First-principles data

Hg2CuTi-type Sc2FeSi
functional: r²SCAN+rVV10
largest atom-resolved magnetic moment: 1.66 Bohr magnetons
spontaneous magnetization: 0.00 T
energetic preference for ferromagnetism over the lowest-lying alternative ordering: -26 meV per magnetic atom

ZrGeO4 (I41/a), neutral O vacancy, O-rich
functional: r2SCAN meta-GGA
ΔEf: 4.40 eV

Ta8Nb8InSe7 (P4mm)
functional: r²SCAN+rVV10
magnetic moment per atom: 0.00 μ_B/atom

KAuIn2S4 (P-3m1), (01-11) surface
functional: r²SCAN+rVV10
γ_surf: 0.44 J/m2

NaAc3GeS3 (Pm-3m)
functional: HSE06 hybrid DFT
calculated VBM–CBM gap: 0.00 eV

B8O (R3m)
functional: r2SCAN meta-GGA
bulk modulus B: 217 GPa

PdHf15O32 (P1)
functional: r2SCAN meta-GGA
crystallographic density Dx: 9.90 g/cm^3
E_hull (compound itself excluded from the hull): 20 meV atom⁻¹
cohesive energy (E_coh): 7.54 eV/atom

TiTaSb3S4 (P1)
functional: r²SCAN+D4
remark: the magnetic order is undecided
magnetic moment per atom: 0.06 μ_B/atom

IrV3O9 (P-6c2)
functional: r2SCAN meta-GGA
calculated VBM–CBM gap: 1.10 eV

Nb2OsAl3 (P6_3/mmc)
functional: r2SCAN meta-GGA
spin polarization P of the electric current (P < 0 for minority spin): 0.00 %
smallest unscreened plasma frequency for any polarisation direction: 3.38 eV
ωp (maximum over directions): 3.54 eV
ρλ product: 15.5 10⁻¹⁶ Ω m²
minimum ρλ over the transport axes: 15.5 10⁻¹⁶ Ω m²
product of bulk resistivity and mean free path along the least favourable axis: 15.5 10⁻¹⁶ Ω m²

Ba5Ir6B6 (I4/mmm)
functional: r²SCAN+rVV10
volume per atom: 22.4 Å³ per atom

Fe3Se4 (triiron tetraselenide) (Fd-3m)
functional: r2SCAN meta-GGA
largest atom-resolved magnetic moment: 3.42 Bohr magnetons
spontaneous magnetization: 0.32 T
spin polarization ratio at the Fermi energy (absolute value): 87 %
energetic preference for ferromagnetism over the lowest-lying alternative ordering: -341 meV per magnetic atom
experiment: Fe3Se4 (monoclinic, NiAs type with ordered vacancies, C2/m): saturation magnetisation = 0.101 T (single crystal, 90 K, torque); Fe3Se4 (monoclinic, pseudo NiAs type, C2/m): ordered moment = 2.27 μB (powder, for Fe, 4.2 K, Fe(2) site, 4(i), neutron diffraction)

PdPt2Sn3S3 (Pca21)
functional: r²SCAN+rVV10
magnetic moment per atom: 0.00 μ_B/atom

Na16Hg3Te8 (R-3m)
functional: r2SCAN meta-GGA
volume per atom: 30.0 Å³ per atom

ScGeSe (P-3m1)
functional: HSE06+D3
crystallographic density Dx: 4.94 g/cm^3
E_hull (compound itself excluded from the hull): 261 meV atom⁻¹

K2CdH4 (Pnma)
functional: HSEsol
calculated VBM–CBM gap: 4.77 eV

La4V3SiO16 (C2)
functional: r²SCAN+U
shear modulus G: 33 GPa
elastic modulus: 91 GPa

NaLiMgSiTe4 (Pc)
functional: the study of doping limits (r²SCAN+rVV10, against HSE06's band edges)
EF − EV at the p-type doping limit: 0.75 eV

La3SmNi4 (P3m1)
functional: r2SCAN meta-GGA
crystallographic density Dx: 6.52 g/cm^3
E_hull (compound itself excluded from the hull): 36 meV atom⁻¹
density of states at the Fermi level: 1.07 per eV per atom

Rh3Zn4 (R-3)
functional: r2SCAN meta-GGA
E_form: -0.45 eV/atom

Cu(HSO4)2 (cupric bisulfate) (P2_1/c), (011) surface
functional: DFT (PBEsol)
ionization potential (IP): 7.89 eV

Ca4H5(NH)(NH2) (C2/m)
functional: r2SCAN meta-GGA
crystallographic density Dx: 1.99 g/cm^3
E_hull (compound itself excluded from the hull): 68 meV atom⁻¹
cohesive energy (E_coh): 3.27 eV/atom

Be2Si3CN4 (F222)
functional: HSE06 hybrid DFT
volume per atom: 8.7 Å³ per atom

OsZnSi (Fdd2)
functional: r2SCAN meta-GGA
volume per atom: 13.1 Å³ per atom